DFT results

Task: estimate the ωB97X-D3(BJ) result for gaseous MgMeCl⁺ (doublet, cation of: chloro(methyl)magnesium).
Answer: Hirshfeld partial charge on magnesium 0.92 e, sum of Hirshfeld atomic charges over the CH3 ligand 0.33 e, Hirshfeld partial charge on chlorine -0.25 e, Hirshfeld spin on Mg 0.15, Hirshfeld spin population on CH₃ 0.81 and Hirshfeld spin on Cl 0.04

Q: What does ωB97X-D3(BJ) give for gaseous MgCl(OH)⁻ (doublet, anion of: chloro(hydroxo)magnesium)?
A: The Hirshfeld partial charge on magnesium is 0.00 e, the Hirshfeld partial charge on chlorine is -0.51 e, the Hirshfeld partial charge of the OH fragment is -0.49 e, the Hirshfeld spin on Mg is 0.88, the Hirshfeld spin on Cl is 0.05 and the Hirshfeld spin density on the hydroxide ligand is 0.07.

Q: What does ωB97X-D3(BJ) give for gaseous MgCl(OtBu)⁻ (doublet, anion of: (tert-butoxo)chloromagnesium)?
A: The Hirshfeld partial charge on magnesium is 0.07 e, the Hirshfeld partial charge on chlorine is -0.49 e, the Hirshfeld partial charge of the tert-butoxo ligand is -0.58 e, the Hirshfeld spin on Mg is 0.90, the Hirshfeld spin on Cl is 0.05 and the tert-butoxo ligand spin population (Hirshfeld analysis) is 0.04.

Task: estimate the ωB97X-D3(BJ) result for gaseous MgEtCl (name: chloro(ethyl)magnesium).
Answer: Hirshfeld partial charge on magnesium 0.67 e, Hirshfeld charge of the ethyl ligand -0.29 e and Hirshfeld partial charge on chlorine -0.38 e

Q: What does ωB97X-D3(BJ) give for gaseous MgCp⁺ (singlet, cation of: (cyclopentadienyl)magnesium)?
A: The Hirshfeld partial charge on magnesium is 1.00 e and the Cp ligand charge (Hirshfeld) is 0.01 e.

Task: estimate the ωB97X-D3(BJ) result for gaseous MgCl(NHMe)⁺ (doublet, cation of: chloro(methylamido)magnesium).
Answer: Hirshfeld partial charge on magnesium 0.89 e, Hirshfeld partial charge on chlorine -0.28 e, Hirshfeld charge on the methylamido ligand 0.40 e, Hirshfeld spin on Mg 0.04, Hirshfeld spin on Cl 0.00 and Hirshfeld spin population on the methylamido ligand 0.96

Q: What does ωB97X-D3(BJ) give for gaseous Mg(thd)⁺ (singlet, cation of: (2,2,6,6-tetramethyl-3,5-heptanedionato)magnesium)?
A: The Hirshfeld partial charge on magnesium is 1.07 e and the Hirshfeld charge on the 2,2,6,6-tetramethyl-3,5-heptanedionato ligand is -0.07 e.

Task: estimate the ωB97X-D3(BJ) result for gaseous MgH(iPr)⁺ (doublet, cation of: hydrido(isopropyl)magnesium).
Answer: Hirshfeld partial charge on magnesium 0.74 e, Hirshfeld partial charge on the terminal hydrogen bound to the central magnesium -0.17 e, iPr group charge (Hirshfeld) 0.43 e, Hirshfeld spin on Mg 0.10, Hirshfeld N_α − N_β for the terminal H on the central Mg 0.03 and Hirshfeld spin population on the isopropyl ligand 0.87